| Compound | Space group | Case | Functional | Remark | Result |
|---|---|---|---|---|---|
| orthorhombic TiGeO4 | Cmmm | bands: hse06, direction: fastest, kelvin: 300, field: 100, length: 50, height: 0.05 | ensemble Monte Carlo (on r²SCAN's valleys corrected by HSE06, with an input set by hand) | with an input chosen by hand, still rising where the simulation ends | peak electron drift velocity 1.749 10⁷ cm/s |
| monoclinic Pd5Te7 | C2/m | - | r2SCAN | - | ratio of the second-largest to the largest principal plasma energy 0.96; solar absorptivity of a planar surface 31 %; visible light transmittance of a film 10 nm thick 26 %; localized surface plasmon resonance quality factor −ε1/ε2 at 532 nm 0.79; reflectivity at 532 nm 67 %; difference in reflectivity between polarization directions at a wavelength of 532 nm 1 points |
| orthorhombic barium metavanadate | C222 | - | r2SCAN | - | ε∞ 3.60; lowest optical phonon frequency at Γ 4 cm^-1; maximum phonon frequency ω_max at Γ (with NAC) 1031 cm^-1; mean polar phonon frequency 4 cm^-1 |
| orthorhombic Si2Se | Cmcm | - | r²SCAN+rVV10 | - | B0 40 GPa |